compound  functional  remark  energy at the global minimum site vs. adatom on the pristine sheet [eV]
one Re atom on free-standing graphene with a six-atom hole (one ring) whose 6 rim atoms each carry one H  HSE06+rVV10 on r2SCAN+rVV10 geometries  the same calculation in r2SCAN+rVV10 missed its lab check; a lower state that displaces an atom of the sheet isn't counted  -0.54